Simulation summary

crystal & symmetry & system & functional & remark & result \\
\hline
NaMg4P3 & No. 166 & C interstitial defect & r2SCAN & - & binding energy of one added C atom -2.94 eV; volume that one added C atom takes up 13.2 Å³; change of the cell's net moment with one C atom added 2 μB \\
Zn3BeTe4 & No. 121 & elements: Be and Zn & r2SCAN & - & energy of the cheapest swap of Be and Zn 0.05 eV \\
Co2VAl(110) & No. 225 & - & r2SCAN & on (110), with the saddle 0.34 eV below the gas & barrier to splitting gaseous NH3 in r2SCAN 0.00 eV \\
ScTiAs & No. 139 & - & r2SCAN & - & mean surface energy of the equilibrium shape 1.42 J/m²; flatness of the equilibrium shape 1.182; elongation of the equilibrium shape 1; sphericity of the equilibrium shape 0.93; formation energy of a 5 nm particle -0.905 eV per atom \\
NbSe3 & P21/m & (101) surface & r2SCAN+rVV10 & - & surface energy 0.18 J/m² \\
Ca2P2Se6 & No. 14 & - & derived from a search for surface states (r2SCAN+rVV10) & may differ on a face or cut of like energy & share of the crystal's semilocal gap that the face keeps 99 % \\
LiGa3As2Te2 & No. 115 & - & HSE06 & - & theoretical band gap 1.40 eV \\
PbMg15Te8S8(22-1) & No. 5 & - & r2SCAN & - & surface energy 0.44 J/m² \\
AgAl31Sb8As24 & No. 160 & - & r2SCAN+rVV10 & - & shear modulus 33 GPa; Young's modulus 86 GPa \\
stannite Cu2ZnGeS4 & No. 121 & Ta at the Cu position & r2SCAN, against HSE06's band edges & - & defect's donor level, below the conduction-band bottom 0.36 eV; defect's acceptor level, above the valence-band top 1.27 eV; defect's deepest level, from the nearer band edge 0.77 eV \\
Nb4CoSi & No. 124 & - & r2SCAN & - & magnetic moment 0.00 μB per atom \\
Ti3NiZn2 & P4mm & - & r2SCAN & the magnetic order is undecided & magnetic moment 0.00 μB per atom \\